Calculated properties

Task: estimate the r2SCAN result for Y3MgO (space group Pm-3m).
Answer: phonon free energy at 50 K 34 meV per atom, phonon free energy at 100 K 31 meV per atom, phonon free energy at 200 K 14 meV per atom, phonon free energy at 298 K -14 meV per atom, phonon free energy at 600 K -141 meV per atom and phonon free energy at 1000 K -369 meV per atom

Task: estimate the r2SCAN result for ErAG (space group Ia-3d).
Answer: phonon free energy at 50 K 80 meV per atom, phonon free energy at 100 K 79 meV per atom, phonon free energy at 200 K 73 meV per atom, phonon free energy at 298 K 61 meV per atom, phonon free energy at 600 K -11 meV per atom and phonon free energy at 1000 K -159 meV per atom

Q: What does r2SCAN give for ZrAu3 (space group Pmmn)?
A: The phonon free energy at 50 K is 18 meV per atom, the phonon free energy at 100 K is 11 meV per atom, the phonon free energy at 200 K is -18 meV per atom, the phonon free energy at 298 K is -59 meV per atom, the phonon free energy at 600 K is -229 meV per atom and the phonon free energy at 1000 K is -514 meV per atom.

Q: What does r2SCAN+rVV10 give for Ge2TeSe (space group Pm)?
A: The phonon free energy at 50 K is 20 meV per atom, the phonon free energy at 100 K is 13 meV per atom, the phonon free energy at 200 K is -14 meV per atom, the phonon free energy at 298 K is -53 meV per atom, the phonon free energy at 600 K is -217 meV per atom and the phonon free energy at 1000 K is -494 meV per atom.